Relaxed structures from a DFT study of P on As's site at the Ga core of the 30° Shockley partial in GaAs (F-43m)

They can include metastable forms and reference structures, such as a clean host or a free molecule. Learned potentials proposed many of the starting structures, and made any amorphous part.

The defect in the dipole's cell (As287Ga288P, charge +2), relaxed in r2SCAN:
576
Lattice="21.4436 -19.6645 0.9696 20.3312 19.6645 -0.8532 0 0 16.0337" pbc="T T T"
As 12.494 9.401 -0.355
Ga 28.728 10.211 -0.284
As 17.197 6.133 -0.182
Ga 26.461 6.95 -0.185
As 19.488 9.397 -0.166
As 26.426 9.395 -0.205
Ga 14.827 10.214 -0.238
Ga 21.803 10.21 -0.158
As 14.852 12.68 -0.217
Ga 24.113 13.479 -0.155
As 21.912 2.853 -0.062
Ga 17.262 3.682 -0.113
Ga 24.209 3.676 -0.079
As 24.159 6.126 -0.141
Ga 19.515 6.943 -0.147
As 21.803 12.664 -0.129
Ga 17.185 13.488 -0.143
As 17.245 15.947 -0.066
As 24.135 15.932 -0.084
Ga 19.579 16.78 -0.036
As 12.972 -0.457 0.144
Ga 15.218 0.413 0.058
Ga 22.034 0.403 0.057
Ga 12.99 -2.918 0.287
Ga 26.848 -2.873 0.266
As 29.29 -6.949 0.415
As 31.643 -3.61 0.436
Ga 10.731 -6.303 0.467
Ga 31.618 -6.098 0.512
As 10.759 -3.896 0.474
As 8.397 -7.019 0.595
Ga 6.1 -2.902 0.714
Ga 33.997 -2.806 0.847
As 6.137 -0.429 0.851
Ga 3.9 0.442 0.953
As 41.201 -0.419 1.075
Ga 38.912 0.422 1.131
As 34.132 -0.35 1.232
As 4.221 2.883 1.196
Ga 6.583 3.683 1.264
As 6.637 6.14 1.369
Ga 34.484 3.775 1.499
As 34.511 6.208 1.544
Ga 8.982 6.921 1.56
Ga 11.328 10.24 1.624
As 11.429 2.806 1.684
As 32.183 3.028 1.699
As 13.691 6.127 1.725
Ga 29.926 7 1.746
As 29.895 9.436 1.708
As 9.581 -0.622 1.762
Ga 13.745 3.671 1.801
As 27.631 6.148 1.814
Ga 16.018 6.944 1.806
As 16 9.402 1.779
As 22.96 9.393 1.844
Ga 18.325 10.213 1.835
Ga 25.267 10.208 1.808
As 25.261 12.657 1.832
As 18.435 2.858 1.917
As 25.374 2.859 1.931
Ga 20.744 3.674 1.931
Ga 27.659 3.699 1.886
As 20.68 6.126 1.867
Ga 22.99 6.941 1.86
As 18.338 12.671 1.863
Ga 20.659 13.489 1.885
Ga 23.025 16.775 1.948
As 30.036 -0.408 2.012
As 20.707 15.945 1.961
As 16.286 -0.414 2.118
As 23.208 -0.422 2.072
Ga 11.766 0.393 2.077
Ga 18.584 0.41 2.078
Ga 25.495 0.409 2.054
As 18.729 -16.783 2.193
Ga 21.046 -15.952 2.163
As 21.106 -13.499 2.245
As 21.043 -3.685 2.198
Ga 16.414 -2.866 2.22
Ga 23.352 -2.872 2.207
Ga 16.491 -12.655 2.313
Ga 23.429 -12.684 2.258
As 16.502 -10.211 2.331
As 23.449 -10.228 2.29
Ga 18.814 -9.4 2.289
Ga 25.774 -9.42 2.337
As 25.765 -6.961 2.314
As 18.79 -6.95 2.275
Ga 21.102 -6.137 2.262
As 14.12 -3.701 2.307
As 28.046 -3.686 2.306
Ga 30.36 -2.832 2.35
Ga 14.159 -6.153 2.351
Ga 28.089 -6.146 2.39
Ga 9.556 -3.01 2.405
Ga 32.156 0.681 2.373
As 30.449 -10.266 2.49
Ga 11.875 -9.427 2.468
As 11.863 -6.99 2.494
As 32.793 -6.945 2.547
Ga 7.234 -6.202 2.61
Ga 35.132 -6.154 2.746
As 7.25 -3.758 2.664
Ga 7.488 0.411 2.742
As 35.19 -3.69 2.822
Ga 37.546 -2.887 2.917
As 2.829 -0.425 2.96
Ga 0.548 0.424 3.01
As 37.779 -0.431 3.118
Ga 35.504 0.388 3.191
As 7.795 2.824 3.258
As 35.619 2.87 3.439
Ga 10.171 3.581 3.61
As 10.164 6.066 3.597
Ga 33.314 6.988 3.56
Ga 31.075 3.925 3.702
P 31.053 6.268 3.682
Ga 12.493 6.923 3.703
As 12.495 9.398 3.653
Ga 28.733 10.237 3.722
As 14.929 2.853 3.849
As 17.191 6.127 3.828
Ga 26.456 6.958 3.813
As 19.488 9.397 3.843
As 26.431 9.406 3.802
Ga 14.826 10.212 3.771
As 14.849 12.677 3.79
As 21.917 2.856 3.948
As 28.852 2.887 3.861
Ga 17.254 3.673 3.9
Ga 24.213 3.679 3.926
As 24.157 6.13 3.865
Ga 19.511 6.942 3.862
Ga 21.804 10.214 3.851
As 21.814 12.671 3.879
Ga 17.18 13.484 3.87
Ga 24.128 13.491 3.854
As 24.177 15.949 3.923
Ga 28.918 0.406 4.032
As 17.237 15.942 3.951
Ga 19.566 16.775 3.979
As 19.771 -0.417 4.079
As 26.64 -0.414 4.087
Ga 15.062 0.41 4.091
Ga 22.062 0.406 4.069
As 22.186 -16.781 4.159
Ga 24.517 -15.952 4.176
Ga 17.584 -15.949 4.214
As 17.58 -3.689 4.221
As 24.533 -3.69 4.233
Ga 19.881 -2.868 4.194
As 12.737 -0.435 4.199
As 17.641 -13.495 4.29
As 24.585 -13.498 4.265
Ga 19.955 -12.675 4.257
Ga 26.918 -12.689 4.332
As 19.968 -10.221 4.289
Ga 15.345 -9.412 4.348
Ga 22.286 -9.408 4.29
As 15.326 -6.965 4.339
As 22.268 -6.953 4.275
Ga 17.631 -6.141 4.281
Ga 24.588 -6.145 4.303
Ga 12.943 -2.882 4.299
Ga 26.845 -2.864 4.271
As 13.04 -10.242 4.434
As 26.951 -10.227 4.354
As 29.297 -6.94 4.417
As 31.658 -3.588 4.413
Ga 29.285 -9.417 4.466
Ga 10.671 -6.134 4.485
Ga 31.625 -6.078 4.509
As 10.638 -3.657 4.498
As 8.383 -6.985 4.603
Ga 6.168 -2.905 4.718
Ga 34.038 -2.849 4.828
As 6.407 -0.441 4.813
Ga 4.08 0.416 4.931
Ga 32.256 0.676 4.867
As 41.164 -0.425 5.105
As 34.38 -0.424 5.216
Ga 38.891 0.425 5.158
As 4.247 2.872 5.196
Ga 6.597 3.673 5.258
As 6.646 6.135 5.366
Ga 34.519 3.78 5.46
As 34.525 6.212 5.523
As 32.234 3.007 5.628
Ga 8.987 6.922 5.561
Ga 29.929 7.001 5.649
Ga 11.327 10.243 5.628
As 11.386 2.783 5.715
As 13.678 6.11 5.738
As 29.896 9.436 5.704
Ga 13.724 3.647 5.819
Ga 27.664 3.7 5.837
As 27.635 6.15 5.8
Ga 16.009 6.935 5.816
As 15.996 9.395 5.788
Ga 18.322 10.209 5.844
Ga 25.265 10.204 5.814
As 25.255 12.651 5.847
As 18.439 2.859 5.923
As 25.379 2.861 5.937
Ga 20.746 3.676 5.937
As 20.681 6.127 5.874
Ga 22.99 6.941 5.866
As 22.958 9.392 5.852
As 18.339 12.667 5.872
Ga 20.66 13.488 5.891
Ga 23.03 16.782 5.946
As 30.266 -0.341 5.997
As 20.712 15.945 5.965
As 16.307 -0.419 6.067
As 23.213 -0.418 6.1
Ga 18.597 0.411 6.053
Ga 25.502 0.411 6.077
As 18.725 -16.78 6.197
Ga 21.042 -15.948 6.173
As 21.046 -3.683 6.213
Ga 16.414 -2.87 6.213
Ga 23.356 -2.87 6.218
As 21.105 -13.494 6.253
Ga 23.427 -12.674 6.267
Ga 16.502 -12.65 6.301
As 16.507 -10.206 6.343
As 23.453 -10.219 6.298
Ga 18.818 -9.396 6.299
Ga 25.78 -9.409 6.346
As 18.792 -6.946 6.289
As 25.778 -6.949 6.321
Ga 14.164 -6.156 6.344
Ga 21.104 -6.135 6.273
As 14.122 -3.706 6.285
As 28.078 -3.662 6.301
Ga 30.395 -2.787 6.326
Ga 11.628 0.383 6.273
Ga 11.876 -9.43 6.434
As 11.866 -6.994 6.433
Ga 28.105 -6.129 6.391
As 30.45 -10.265 6.494
As 32.791 -6.941 6.548
Ga 7.227 -6.213 6.635
Ga 9.523 -3.008 6.623
As 7.225 -3.774 6.713
Ga 35.133 -6.168 6.759
As 35.19 -3.705 6.837
Ga 37.541 -2.888 6.935
As 2.859 -0.416 6.91
Ga 7.347 0.432 6.943
Ga 0.57 0.425 6.984
As 37.759 -0.427 7.16
Ga 35.505 0.462 7.203
As 9.515 -0.615 7.253
As 7.758 2.85 7.286
As 35.626 2.91 7.438
Ga 33.38 7.019 7.549
Ga 10.148 3.599 7.632
Ga 31.073 3.781 7.64
As 10.154 6.078 7.608
As 31.075 6.215 7.66
Ga 12.488 6.926 7.712
As 12.493 9.401 7.66
Ga 28.728 10.21 7.728
As 17.195 6.134 7.836
Ga 26.463 6.949 7.81
As 26.426 9.394 7.808
Ga 14.827 10.209 7.782
As 14.852 12.674 7.803
As 14.949 2.851 7.856
As 28.823 2.899 7.856
Ga 17.26 3.683 7.904
Ga 24.212 3.678 7.928
As 24.159 6.128 7.869
Ga 19.514 6.944 7.87
As 19.487 9.397 7.852
Ga 21.802 10.211 7.859
As 21.803 12.664 7.89
Ga 17.185 13.485 7.879
Ga 24.113 13.48 7.864
As 24.135 15.933 7.935
Ga 29.018 0.46 7.958
As 21.914 2.855 7.956
As 17.245 15.946 7.961
Ga 19.58 16.779 7.989
As 19.736 -0.412 8.093
As 26.731 -0.411 8.075
Ga 15.215 0.413 8.075
Ga 22.038 0.405 8.081
As 22.191 -16.781 8.161
Ga 24.524 -15.955 8.176
Ga 17.605 -15.939 8.223
As 17.567 -3.68 8.231
As 24.551 -3.681 8.239
Ga 19.872 -2.862 8.202
As 12.97 -0.457 8.161
As 17.641 -13.487 8.292
As 24.587 -13.5 8.265
Ga 19.957 -12.671 8.265
Ga 26.923 -12.699 8.334
As 19.974 -10.217 8.297
Ga 22.291 -9.404 8.299
As 15.317 -6.95 8.35
As 22.278 -6.949 8.283
Ga 17.625 -6.132 8.29
Ga 24.598 -6.138 8.309
Ga 12.989 -2.917 8.304
Ga 26.871 -2.865 8.268
As 13.032 -10.203 8.439
As 26.951 -10.234 8.36
Ga 15.343 -9.398 8.354
As 29.293 -6.946 8.423
As 31.636 -3.605 8.414
Ga 29.283 -9.424 8.472
Ga 10.731 -6.303 8.484
Ga 31.621 -6.098 8.517
As 10.758 -3.895 8.491
As 8.397 -7.019 8.609
Ga 6.099 -2.901 8.733
Ga 33.998 -2.896 8.828
As 6.136 -0.428 8.872
Ga 3.899 0.442 8.977
As 41.206 -0.421 9.113
As 34.285 -0.426 9.155
Ga 38.92 0.424 9.169
As 4.219 2.884 9.215
Ga 6.582 3.683 9.282
As 6.635 6.14 9.386
Ga 34.549 3.792 9.47
As 34.538 6.22 9.532
Ga 32.219 0.669 9.591
Ga 8.981 6.92 9.577
Ga 11.326 10.237 9.639
As 11.428 2.807 9.701
As 32.231 3.048 9.672
As 13.69 6.128 9.742
Ga 29.911 6.993 9.691
As 29.898 9.43 9.717
As 9.581 -0.622 9.779
Ga 13.744 3.672 9.818
As 27.622 6.15 9.815
Ga 16.017 6.944 9.825
As 15.999 9.402 9.801
Ga 25.268 10.206 9.822
As 25.263 12.655 9.848
As 18.434 2.859 9.933
As 25.378 2.858 9.94
Ga 20.743 3.676 9.945
Ga 27.656 3.704 9.857
As 20.682 6.127 9.882
Ga 22.992 6.942 9.872
As 22.96 9.393 9.859
Ga 18.324 10.212 9.854
As 18.338 12.67 9.884
Ga 20.659 13.487 9.905
As 20.707 15.944 9.984
Ga 23.025 16.775 9.968
As 16.282 -0.414 10.134
As 23.24 -0.417 10.087
As 30.142 -0.407 10.071
Ga 11.765 0.394 10.094
Ga 18.579 0.411 10.093
Ga 25.539 0.41 10.058
As 18.733 -16.779 10.209
Ga 21.052 -15.95 10.182
As 21.052 -3.68 10.214
Ga 16.413 -2.865 10.236
Ga 23.364 -2.868 10.22
As 21.106 -13.496 10.26
Ga 23.43 -12.681 10.275
Ga 16.517 -12.649 10.314
As 16.509 -10.206 10.345
As 23.453 -10.224 10.306
Ga 18.82 -9.395 10.304
As 25.775 -6.953 10.33
As 18.795 -6.945 10.291
Ga 21.108 -6.133 10.277
As 14.12 -3.702 10.324
As 28.07 -3.675 10.316
Ga 25.779 -9.415 10.353
Ga 14.159 -6.153 10.367
Ga 28.102 -6.143 10.403
Ga 9.556 -3.01 10.422
Ga 30.405 -2.868 10.369
As 30.447 -10.267 10.506
Ga 11.879 -9.433 10.479
As 11.864 -6.994 10.51
As 32.788 -6.947 10.56
Ga 7.236 -6.205 10.626
As 7.252 -3.761 10.681
Ga 35.129 -6.167 10.767
As 35.176 -3.698 10.844
Ga 7.491 0.412 10.76
Ga 37.531 -2.89 10.937
As 2.827 -0.425 10.986
Ga 0.546 0.424 11.042
As 37.712 -0.422 11.143
Ga 35.452 0.477 11.203
As 7.796 2.824 11.275
As 35.619 2.92 11.458
Ga 10.171 3.581 11.627
As 10.163 6.067 11.614
Ga 33.39 6.996 11.568
Ga 31.037 3.798 11.708
As 31.071 6.221 11.697
Ga 12.493 6.923 11.72
As 12.493 9.399 11.671
Ga 28.735 10.228 11.735
As 17.192 6.127 11.846
Ga 26.456 6.958 11.825
As 26.431 9.405 11.816
Ga 14.824 10.215 11.792
As 14.843 12.683 11.816
As 14.929 2.853 11.866
As 28.8 2.896 11.881
Ga 17.254 3.673 11.916
Ga 24.212 3.681 11.936
As 24.157 6.13 11.878
Ga 19.514 6.941 11.879
As 19.489 9.396 11.86
Ga 21.806 10.212 11.868
As 21.816 12.668 11.896
Ga 17.176 13.488 11.887
Ga 24.13 13.488 11.87
As 24.18 15.946 11.94
As 21.917 2.856 11.959
As 17.227 15.949 11.971
Ga 19.559 16.777 11.997
As 19.772 -0.416 12.088
As 26.686 -0.423 12.099
Ga 15.06 0.41 12.108
Ga 22.063 0.406 12.072
Ga 28.952 0.463 12.052
As 22.184 -16.78 12.18
Ga 24.516 -15.952 12.196
Ga 17.61 -15.938 12.233
As 17.582 -3.688 12.237
As 24.543 -3.687 12.248
Ga 19.883 -2.867 12.208
As 12.735 -0.436 12.216
As 17.643 -13.486 12.307
As 24.582 -13.498 12.283
Ga 19.96 -12.671 12.275
Ga 26.915 -12.691 12.349
As 19.97 -10.217 12.306
Ga 22.289 -9.405 12.307
As 22.272 -6.95 12.291
Ga 17.635 -6.138 12.296
Ga 24.593 -6.144 12.319
Ga 12.942 -2.883 12.316
Ga 26.864 -2.877 12.288
As 13.05 -10.238 12.449
As 26.948 -10.23 12.372
Ga 15.353 -9.407 12.363
As 15.33 -6.961 12.355
As 29.29 -6.949 12.437
Ga 29.282 -9.425 12.483
Ga 10.672 -6.138 12.501
Ga 31.621 -6.112 12.535
As 10.638 -3.661 12.514
As 31.639 -3.621 12.45
As 8.386 -6.993 12.618
Ga 6.171 -2.907 12.735
Ga 33.999 -2.887 12.849
As 6.412 -0.442 12.83
Ga 4.087 0.415 12.948
As 41.127 -0.421 13.123
As 34.264 -0.416 13.186
Ga 38.841 0.429 13.188
As 4.249 2.871 13.213
Ga 6.598 3.673 13.275
As 6.646 6.134 13.383
Ga 34.539 3.789 13.508
As 34.534 6.217 13.562
Ga 8.987 6.92 13.578
Ga 11.327 10.239 13.649
Ga 32.198 0.669 13.677
As 11.387 2.783 13.732
As 32.219 3.051 13.711
Ga 29.903 7.002 13.73
As 29.895 9.436 13.723
Ga 13.725 3.647 13.836
As 13.679 6.111 13.755
As 27.614 6.153 13.827
Ga 16.009 6.935 13.832
As 15.996 9.395 13.805
Ga 25.267 10.201 13.833
As 18.44 2.858 13.938
Ga 27.639 3.71 13.892
As 20.685 6.126 13.891
Ga 22.995 6.939 13.885
As 22.96 9.389 13.869
Ga 18.323 10.209 13.859
As 25.257 12.648 13.864
As 18.339 12.668 13.886
Ga 20.661 13.488 13.906
As 25.364 2.858 13.95
Ga 20.748 3.675 13.952
As 20.713 15.945 13.978
Ga 23.031 16.781 13.959
As 16.307 -0.42 14.081
As 23.205 -0.422 14.099
As 30.12 -0.416 14.101
Ga 18.597 0.41 14.065
Ga 25.491 0.408 14.078
As 18.716 -16.779 14.226
Ga 21.04 -15.949 14.194
As 21.045 -3.685 14.227
Ga 16.414 -2.871 14.229
Ga 23.354 -2.873 14.232
As 21.099 -13.495 14.274
Ga 16.514 -12.652 14.332
Ga 23.423 -12.677 14.286
As 23.449 -10.222 14.316
Ga 18.817 -9.397 14.317
As 25.77 -6.956 14.341
As 18.791 -6.947 14.305
Ga 21.103 -6.137 14.29
As 14.122 -3.707 14.301
As 28.062 -3.68 14.334
Ga 11.63 0.383 14.29
As 16.506 -10.207 14.361
Ga 25.776 -9.415 14.365
As 11.867 -7 14.45
Ga 14.164 -6.158 14.36
Ga 28.098 -6.147 14.417
Ga 30.396 -2.876 14.4
As 30.449 -10.267 14.513
Ga 11.878 -9.438 14.454
As 32.788 -6.947 14.577
Ga 9.524 -3.009 14.64
Ga 7.23 -6.218 14.651
As 7.227 -3.778 14.729
Ga 35.123 -6.15 14.783
As 35.163 -3.679 14.875
As 2.857 -0.416 14.919
Ga 37.52 -2.882 14.952
Ga 0.566 0.425 14.989
Ga 7.352 0.432 14.958
As 37.668 -0.416 15.177
As 9.518 -0.616 15.269
Ga 35.386 0.467 15.305
As 7.76 2.851 15.302
As 35.602 2.915 15.493
Ga 10.15 3.599 15.649
As 10.155 6.078 15.625
Ga 33.37 7.015 15.591
As 31.06 6.223 15.726
Ga 12.49 6.926 15.729
Ga 31.038 3.793 15.761
As 14.951 2.851 15.873
As 28.792 2.896 15.89
As 19.733 -0.414 16.105
As 26.648 -0.423 16.093
Ga 28.908 0.456 16.058
As 22.192 -16.782 16.178
Ga 24.524 -15.956 16.192
As 17.565 -3.682 16.247
Ga 19.87 -2.864 16.218
Ga 17.589 -15.943 16.252
As 17.633 -13.491 16.326
As 24.586 -13.502 16.282
Ga 19.95 -12.675 16.289
As 19.968 -10.222 16.316
Ga 22.286 -9.409 16.318
As 22.269 -6.955 16.301
Ga 17.623 -6.134 16.307
Ga 24.588 -6.147 16.329
As 24.534 -3.691 16.257
Ga 26.922 -12.701 16.351
As 26.949 -10.236 16.379
Ga 15.34 -9.4 16.375
As 15.315 -6.952 16.367
As 13.029 -10.207 16.462
Ga 29.282 -9.426 16.492
